Calculated properties

orthorhombic Zr2GaP (Cmcm, #63) was studied in r2SCAN, where its mean Zr Bader volume equals 14.9 Å³, its mean Ga Bader volume equals 21.6 Å³ and its mean P Bader volume equals 24.4 Å³.
Within r2SCAN, tetragonal La2Ir3PtSb4 (P-4m2, #115) is found to have an interband ε2 at 3 eV of 10 and an interband ε2 at 5 eV of 8.5.
Within r2SCAN+rVV10, tetragonal Cs2PuI2Cl4 (I4/mmm, #139) is found to have an electron DOS effective mass of 7.2 m0, an effective density of states in the conduction band at 300 K of 4.9e+20 per cm³, an energy separation to the next conduction band of the same spin of 0.11 eV, a mh* (DOS) of 24 m0, a valence-band effective DOS at 300 K of 2.9e+21 per cm³ and an energy separation to the next valence band of the same spin of 0.39 eV.
Within HSE06, monoclinic TlMoHBr6 (C2, #5) is found to have a size of the largest magnetic moment inside any molybdenum atomic sphere of 2.08 μ_B and a size of the largest magnetic moment inside any thallium atomic sphere of 0.18 μ_B.
tetragonal antimony(V) fluoride (I4/m, #87) was studied in r2SCAN+rVV10, where its CBM effective mass equals 0.83 m0.
Within r2SCAN+rVV10, monoclinic BaPdCl6 (C2/c, #15) is found to have a CBM effective mass of 1.60 m0.
orthorhombic EuAu2In4 (Pnma, #62) was studied in r2SCAN, where its electronic density of states at the Fermi level N(EF) equals 0.41 per eV per atom.
Within r2SCAN, trigonal ScHfN (P3m1, #156) is found to have an on-site magnetic moment m_Sc of 0.11 μ_B.